Computed values

Q: What does r2SCAN on r2SCAN+rVV10 geometries give for a C atom (in C3H9NOZr; bonded to 3 H and C) of the adsorbed product of the step (O)2Zr(NEtMe)2* + H2O → (O)2Zr(NEtMe)(OH)* + HNEtMe (earlier: Zr(NEtMe)4 binds at O-H and loses NEtMe as HNEtMe, then the grafted group loses NEtMe as HNEtMe to another O-H) on (-111)-oriented monoclinic ZrO2 after surface hydroxylation (4.5 × 10¹⁴ OH/cm² in bridging sites) (coverage 0.75 per nm²) (remark: the product may have lower forms)?
A: The net Bader charge of the carbon atom in the ground state is 0.00 e, the net Bader charge of the core-ionized carbon atom, core-hole charge included is -1.13 e and the Bader electron gain ΔN of the adsorbate in response to core ionization (overestimates the transferred charge) is 0.14.

Q: What does r2SCAN ΔSCF on r2SCAN+rVV10 geometries give for a Zn atom (in C2H5Zn; bonded to C, and to O of the surface) of the adsorbed product of the step ZnEt2 → ZnEt* + Et* on ZnO(10-10) (wurtzite, clean surface) (coverage 0.75 per nm²) (remark: its lab check passed, but had no case like this; its calibration, in a metal, may not carry over; the product may have lower forms)?
A: The Zn 2p3/2 core-level binding energy (CLBE, from the surface's pre-adsorption vacuum level, aligned to one measured peak) is 1027.62 eV.

Q: What does B3LYP-D4/C-PCM give for the aqueous cleavage of the Si-O bond of Si(OH)2-O in the ring Si(OH)2O(SiH2O)3 (a cluster model of SiO2) by H2PO4⁻ (3 further explicit waters, etchant at 1 mol/L, associative path) (remark: this method missed its lab check)?
A: The ΔG(lower → upper point) at T = 25 °C using the barrier-determining pair from ωB97M-V is 69.9 kJ mol⁻¹.

Task: estimate the rev-vdW-DF2 result for MoCl5 on Si-terminated Mo3Si(110) with 8.9 preadsorbed Si atoms per nm² (1.35 nm² cell) (remark: it may split as it lands).
Answer: net Bader charge of the adsorbate -1.45 e, work function change upon adsorption, ΔΦ 0.73 eV and highest harmonic vibrational frequency of the adsorbate 377 cm^-1

Task: estimate the one-shot HSE06 on r2SCAN+rVV10 orbitals and geometries result for an isolated slab with 6 metal-atom layers built from bulk ferroelectric Pca21 HfO2 in the (100) orientation (polar axis c, 1×2 cell, bare, doped with 1 N for O and 1 F for O per 51 Å² cell, dopants in the middle layers) (remark: not checked against measurements; the doped film is only metastable; the k-mesh can miss a band edge).
Answer: surface ionization potential on the side where the vacuum level lies higher 8.40 eV, lower of the two faces' vacuum levels minus the valence band edge energy 8.28 eV, electron affinity of the surface with the higher vacuum level 3.03 eV, electron affinity (EA) on the lower-vacuum-level side 2.91 eV and calculated band gap (counting any surface states) 5.37 eV

Q: What does r²SCAN give for a vacant N site in zinc blende BN (net spin 0 μB at charge +3 and 1 μB at charge +2) (remark: one charge would lose its carrier to a band; such values missed their lab check)?
A: The E_rel (q = +3, from the q = +2 geometry) is 0.86 eV, the Huang–Rhys factor S for relaxation in charge state +3 from the geometry of charge state +2 is 8.7, the effective phonon energy ħΩ in charge state +3, along the +3/+2 configuration coordinate is 91 meV, the E_rel (q = +2, from the q = +3 geometry) is 0.87 eV, the Huang–Rhys factor S for relaxation in charge state +2 from the geometry of charge state +3 is 8.8 and the effective phonon energy ħΩ in charge state +2, along the +3/+2 configuration coordinate is 91 meV.

Task: estimate the r2SCAN on HSE06 geometries result for the Li–Mn complex (Li(Ga)–Mn(Ga)) in GaN (charge 0, spin 1, about Cs symmetry, nucleus: Ga with 4 N at 1.93 to 2.01 Å, 3.2 Å from the atom with the most spin, mean of 2 alike).
Answer: e²qQ/h for ⁶⁹Ga 19.2 MHz and ∫(ρ↑ − ρ↓) dV over the atom's Voronoi cell 0.009 electrons

Task: estimate the rev-vdW-DF2 result for TiCpCl3 adsorbed on Al-terminated γ-TiAl(110) precovered with 3.7 CH3CH(CH2)CH3 per nm² (1.37 nm² cell) (remark: this method missed its lab check on clean surfaces; the surface itself rearranges; may include a further rebuilding of the surface).
Answer: chemisorption or physisorption energy (negative if bound) -0.52 eV

Q: What does HSE06 on HSE06+D3(BJ) geometries give for an O atom (bonded to 2 Hf at 1.92 to 1.98 Å with an angle of 116°; 2.4 Å from the defect's centre; 1.2 Å into the amorphous HfO2 from the interface) at an O vacancy (charge +1; spin moment 1 μB; 3.2 Å into the amorphous HfO2 from the interface) in a stack of amorphous HfO2 on monolayer WS2 (remark: one small model of the interface)?
A: The ground-state IAO charge of O is -0.73 e.

Task: estimate the r²SCAN result for an O atom (bonded to 3 In; 3.56 Å from the defect) at an O vacancy holding one H (charge -1; as H on metal; the missing O was bonded to 3 In and 1 Ga; nearest metals Ga at 1.6 Å, In at 1.8 Å, In at 2.3 Å, In at 2.7 Å and In at 3.4 Å) in In-Ga-Zn oxide (amorphous, 3:1:1 metal atomic ratio) (remark: not checked against measurements; a learned potential made the glass; metals trap two of the electrons, and in HSE06 such forms are almost never as stable as charge +1; without the cell's charged background, about 0.2 eV higher per unit of positive charge; with the core hole its sign may differ).
Answer: O 1s binding energy shift in the initial-state approximation, relative to the O mean in the pristine film -0.37 eV and initial-state chemical shift of the O 1s XPS binding energy from the same atom's defect-free value 0.07 eV

Task: estimate the r2SCAN on r2SCAN+rVV10 geometries result for a surface Al atom (bonded to H and 7 Al; 0.1 Å below the adsorbate-free surface's top heavy atom) beside the adsorbed product of the step Et* → CH2=CH2* + H* (earlier: Et is adsorbed alone) on bare Al(111) (coverage 0.91 per nm²) (remark: the product may have lower forms).
Answer: net Bader charge of the aluminum atom in the ground state 0.32 e and net Bader charge of the core-ionized aluminum atom, core-hole charge included -1.09 e

Q: What does RPBE ΔSCF on r2SCAN+rVV10 geometries give for a Si atom (bonded to 3 H, and to Ir of the surface) of intact adsorbed SiH3 on bare Ir(111) surface (coverage 0.98 per nm²) (remark: not checked against measurements; at best metastable, as a reacted form is lower)?
A: The XPS chemical shift of Si 2p3/2 vs. Si bonded to 4 H in SiH4(g) (adsorbate-free surface work function added) is -2.85 eV.

Task: estimate the HSE06 result for a substitutional Mo impurity at the Ge site in tetragonal GeO2 (net spin 2 μB at charge 0 and 3 μB at charge -1) (remark: such energies were too low in their lab check).
Answer: optical ionization energy (vertical) for electron detrapping from charge -1 0.94 eV and vertical emission energy for radiative capture of a hole by the defect in charge state -1 2.83 eV

Task: estimate the HSE06-D3(BJ)//r2SCAN+rVV10 result for the reaction O-H* + Ta(NtBu)(NMe2)3 → O-Ta(NtBu)(NMe2)2* + HNMe2 (first ligand exchange) on hydroxylated Al2O3(0001) of the α phase, with 15.3 bridging OH groups per nm² (1.37 nm² cell) (remark: not checked against measurements).
Answer: pre-reaction adsorption energy (negative = energetically favorable) -1.23 eV, final-state energy with the by-product desorbed, referenced to the isolated reactants (best site found) -2.12 eV and pre-desorption reaction energy E_rxn (vs. separated reactants) -0.46 eV

Q: What does r2SCAN on HSE06 geometries give for the Y–H complex (Y(Ti)–H(i)) in anatase (TiO2) (charge +1, spin 1/2, about Cs symmetry, nucleus: O with 3 Ti at 1.92 to 2.00 Å, 2.67 Å from the atom with the most spin, mean of 2 alike) (remark: a lower, rearranged state exists; the sign means little, as η is near 1)?
A: The e²qQ/h for ¹⁷O is 1.05 MHz.

Task: estimate the r²SCAN result for ZrO2:Sn (Pca2₁, Sn on 6.25% of cation sites) ((001) film at +2% biaxial strain, one quasi-random Zr30Sn2O64 cell, single domain, axis 1 the long one and 3 along the polarization as counted from fluorite) (remark: not checked against measurements).
Answer: elastic constant C11 174 GPa, elastic constant C22 348 GPa, elastic constant C33 342 GPa, elastic constant C23 105 GPa, elastic constant C13 42 GPa and elastic constant C12 45 GPa